Calculated properties

Q: What does r²SCAN + T-matrix and Boltzmann transport give for Be_Si in 3C-carborundum (F4̄3m, #216) (charge -2, no free-carrier scattering, 1e20 defects/cm³) (remark: this method missed its lab check on dopants that give free carriers; the defect's scattering is probably a little low; the change in the bonds probably reaches beyond the atoms calculated)?
A: The lattice thermal conductivity at 300 K (with only the defect's force-constant change) is 347 W/(m K).